Task: estimate the MS-B86bl result for the (001) surface of Zr2Ti2C3 in C2/m (15.8 Å film).
Answer: DOS within ~0.2 eV of EF 0.582 states/eV per atom

Task: estimate the HSE06 result for MnAl12 in Im-3.
Answer: DOS within ~0.4 eV of EF 0.234 states/eV per atom

Q: What does r2SCAN give for YLuO3 in Pnma?
A: The theoretical Eg is 5.01 eV.

Task: estimate the HSE06 result for the (001) Au₁₂Ge surface in Im3̄ (11.5 Å thick layer) (remark: doubtful).
Answer: DOS within ~0.2 eV of EF 0.306 states/eV per atom

Measurements on GaSb (F-43m) find a = 6.096 Å (zincblende, 298 K).
Task: estimate the r2SCAN result for cubic gallium(III) antimonide.
Answer: a 6.136 Å

Task: estimate the PBEsol result for the point defect Y_La in rhombohedral perovskite lanthanum cobaltate (site fraction 1/8).
Answer: substitution energy 0.10 eV

Q: What does HSE06 give for Mg₂PdH₄ in I4/mmm?
A: The DOS within ~0.4 eV of EF is 0.078 states/eV per atom.

Task: estimate the TM result for CrMoPt₆ in P6̄m2.
Answer: ΔEf -0.21 eV atom⁻¹

Q: What does HSE06 give for the point defect O_N (site 2 of 4) in Ti₄Hf₃C₃N₄ in I4mm (25% O substitution)?
A: The DOS within ~0.4 eV of EF is 0.254 states/eV per atom.

Task: estimate the HSE06 result for the neutral point defect Cᵢ in Pt₂Ag₃ in P2/m (Ag-rich case, periodic cell with 40 atoms) (remark: doubtful: it includes the strain energy of another functional's geometry).
Answer: energy of formation 1.30 eV

Q: What does r2SCAN give for Bi substituting for Sn (4-fold site) in Sr2Zn4GaSn3 in P-4m2 (1 in 12)?
A: The DOS within ~0.4 eV of EF is 0.231 states/eV per atom.

Q: What does v2-sregTM give for Zr₃AlC₂ MAX phase in P6₃/mmc?
A: The DOS within ~0.4 eV of EF is 0.293 states/eV per atom.

Q: What does BEEF-vdW give for the (001) Cr₃Co surface in Cmcm (8.0 Å thick layer) (remark: doubtful)?
A: The DOS within ~0.2 eV of EF is 1.249 states/eV per atom, the spin polarization near EF is 28.38 % and the largest single-site spin moment (m_max) is 1.673 Bohr magnetons.

Q: What does PET-OMat-S+D3(BJ) (machine-learned potential) give for Ga₄SeS₃ in C2/m (remark: without LO-TO splitting)?
A: The ω_max(Γ) is 353 cm^-1.

Task: estimate the optB86b-vdW result for the (100) surface of NbAsO5 in P4/n (13.2 Å film) (remark: doubtful: it includes the strain energy of another functional's geometry).
Answer: surface energy γ 1.18 J m⁻²

Q: What does optPBE-vdW give for the neutral point defect V_Zn (site 3 of 5) in La₂Zn₇Ga in P4̄m2 (supercell of 30 atoms)?
A: The DOS within ~0.4 eV of EF is 0.607 states/eV per atom.

Task: estimate the vdW-DF2 result for the (001) barium metatitanate surface in P2₁/m (12.6 Å thick layer).
Answer: E_vac − E_VBM 5.57 eV

Task: estimate the r2SCAN result for Co3Si3Ge in Cm.
Answer: mean atomic volume 12.7 Å³/atom

Q: What does r2SCAN+SOC give for the point defect Bi_As (site 1 of 2) in Ca₈As₅Se in I4̄ (site fraction 1/10)?
A: The DOS within ~0.4 eV of EF is 0.338 states/eV per atom.

Q: What does PET-OMat-S+D3(BJ) (machine-learned potential) give for MgHg2STeSe in P1?
A: The polycrystalline shear modulus in the Voigt-Reuss-Hill approximation is 13.11 GPa, the Hill-averaged Young's modulus is 35.93 GPa, the ΔH_mix relative to MgHg₂STe₂ (Cm) and MgHg₂SSe₂ (Cm) is -10.05 meV per atom, the polycrystalline Poisson's ratio ν (Hill average) is 0.371, the longitudinal acoustic velocity (polycrystalline average) is 3.159 km s⁻¹ and the vt (polycrystal) is 1.432 km s⁻¹.

Task: estimate the HSE06 result for the (001) TlO₄Br surface in Pnma (11.4 Å thick layer).
Answer: E_vac − E_VBM 8.36 eV

Q: What does r2SCAN give for the (010) surface of W6Mo in Fmmm (8.9 Å film)?
A: The electron work function is 4.86 eV.

Q: What does r2SCAN give for the neutral point defect V_S in AuAlS₂ in P2/c (32-atom supercell, referenced to the pure elements)?
A: The energy of formation is 1.83 eV.

Q: What does LDA give for the (100) CaCu₂GeSe₄ surface in I4̄2m (9.1 Å thick layer) (remark: doubtful: it includes the strain energy of another functional's geometry)?
A: The surface energy γ is 0.85 J m⁻².